First-principles data

r²SCAN+rVV10 gives a surface N atom (bonded to Ga, and to C of the adsorbate; 1.9 Å above the adsorbate-free surface's top heavy atom) beside reacted W(CO)6 (split into C6O5W (on Ga and N) and O (on Ga)) on bare GaN(10-10) (coverage 1.01 per nm²) (remark: other products may be lower) a length of the N–Ga bond of 1.93 Å and a N–C bond length to the adsorbate of 1.18 Å.